Computed values

CH3CH2I adsorbed on Ru(0001) precovered with 2.0 CH2CHCHCH2 per nm², 1.02 nm² cell by r²SCAN+rVV10//rev-vdW-DF2 (remark: the same calculation in rev-vdW-DF2 missed its lab check on clean surfaces) → E_ads (negative if bound) -1.34 eV, ΔΔE_ads vs. clean surface (positive = weaker binding) 0.31 eV